Calculated properties

When the (001) surface of V11Mo in Immm (6.3 Å film) is calculated with HSE06 hybrid DFT, the density of states within about 0.2 eV of the Fermi level is 0.976 states/eV per atom.

When FeCo₂(001) surface in C2/m, no. 12 (d_slab = 4.0 Å) is calculated with HISS, the density of states within about 0.2 eV of the Fermi level is 0.291 states/eV per atom, the spin polarisation near the Fermi level is -24.42 % and the largest spin moment on one atom is 3.291 μB.

When MgPt₂Si₂(100) surface in C2/m, no. 12 (d_slab = 9.9 Å) is calculated with r2SCAN meta-GGA, the density of states within about 0.2 eV of the Fermi level is 0.259 states/eV per atom.

When IrNi₅(010) surface in Amm2, no. 38 (d_slab = 6.4 Å) is calculated with DFT-LDA, the density of states within about 0.2 eV of the Fermi level is 1.862 states/eV per atom, the spin polarisation near the Fermi level is -49.98 % and the largest spin moment on one atom is 0.783 μB.

When CeCu₂Si₂(100) surface in I4/mmm, no. 139 (d_slab = 8.1 Å) is calculated with MS-PBEl, the density of states within about 0.2 eV of the Fermi level is 1.448 states/eV per atom.

When MgLa₂Al(110) surface in P4/mmm, no. 123 (d_slab = 5.3 Å) is calculated with r²SCAN+D3(BJ)-ATM, the density of states within about 0.2 eV of the Fermi level is 0.880 states/eV per atom.

When a (101̄0) surface slab of Pt (about 10 Å thick, with rhodium in place of the outermost platinum) is calculated with r2SCAN meta-GGA, the density of states within about 0.2 eV of the Fermi level is 1.706 states/eV per atom.

When Zr₆ZnSb₂(101̄0) surface in P6̄2m, no. 189 (d_slab = 13.2 Å) is calculated with DFT (PBEsol), the density of states within about 0.2 eV of the Fermi level is 1.005 states/eV per atom.

When La₂Pd₆Sn(101̄1) surface in P3̄m1, no. 164 (d_slab = 7.7 Å) is calculated with TM, the density of states within about 0.2 eV of the Fermi level is 0.446 states/eV per atom.

We ran DFT (PBEsol) on ordered Hf₀.₇₅Zr₀.₂₅C(110) surface in P4/mmm, no. 123 (d_slab = 11.6 Å) and found that its density of states within about 0.2 eV of the Fermi level is 0.163 states/eV per atom.

When the (100) surface of Ir2Ni in Immm (12.1 Å film) is calculated with HSE06 hybrid DFT, the density of states within about 0.2 eV of the Fermi level is 0.786 states/eV per atom.

When Ta5RhPt4 in P4/mmm is calculated with r²SCAN+rVV10+SOC, the density of states within about 0.2 eV of the Fermi level is 0.603 states/eV per atom.

When ScMnGe in P4/nmm is calculated with DFT-LDA, the density of states within about 0.2 eV of the Fermi level is 0.820 states/eV per atom, the spin polarisation near the Fermi level is -15.64 % and the largest spin moment on one atom is 1.949 μB.

We ran BLYP on ScRh₂Si₂(100) surface in I4/mmm, no. 139 (d_slab = 5.9 Å) and found that its density of states within about 0.2 eV of the Fermi level is 0.560 states/eV per atom.

We ran HISS on the (10-10) surface of Ti3TaIn2 in P-3m1 (12.1 Å film) and found that its density of states within about 0.2 eV of the Fermi level is 0.567 states/eV per atom.

We ran rev-vdW-DF2 on Nb₅Pd₂(100) surface in I4/mmm, no. 139 (d_slab = 8.2 Å) and found that its density of states within about 0.2 eV of the Fermi level is 1.049 states/eV per atom.